Simulation summary

Calculations on the B_i defect in hexagonal Hf (P63/mmc, no. 194) (minimum-energy position, 6 Hf around B, α-B (rhombohedral) as the B source) with r2SCAN+rVV10 on rescaled r2SCAN geometries (remark: the same calculation in r2SCAN missed its lab check on heats of solution) yield a dissolution energy neglecting zero-point vibrations of -0.63 eV. Calculations on S_P at the P core of the Lomer edge dislocation in cubic GaP (F-43m, no. 216) (Burgers vector 1/2⟨110⟩, line along ⟨110⟩, glide plane (001), core structure: 5/7 ring, one defect per 15.4 Å of line) with r2SCAN meta-GGA (remark: this method missed its lab check in Si; may be much too strong, as the cell's other dislocations add to the shear; includes the potential of a charged line, which depends on the cell; the crystal between the cell's cores is strongly sheared) yield a binding energy to the dislocation in charge state +1 (positive = attractive) of 0.10 eV.